First-principles data

Cu₂CdGeSe₂S₂ (space group Pmn2₁)
functional: r2SCAN
hydrogenic donor ionization energy ED: 11.4 meV
donor Bohr radius: 55.5 angstrom
total (electronic + ionic) dielectric constant ε0 for screening of a point charge: 11.4

Mg₂GaAsN₄ (space group Pmn2₁)
functional: r2SCAN
hydrogenic donor ionization energy ED: 48.9 meV
donor Bohr radius: 16.8 angstrom
total (electronic + ionic) dielectric constant ε0 for screening of a point charge: 8.7

mercury gallium telluride (space group I-42m)
functional: r2SCAN+rVV10
hydrogenic donor ionization energy ED: 7.5 meV
donor Bohr radius: 65.7 angstrom
total (electronic + ionic) dielectric constant ε0 for screening of a point charge: 14.5

Sr₃As₄ (space group Fdd2)
functional: r2SCAN+rVV10
hydrogenic donor ionization energy ED: 26.1 meV
donor Bohr radius: 17.7 angstrom
total (electronic + ionic) dielectric constant ε0 for screening of a point charge: 15.5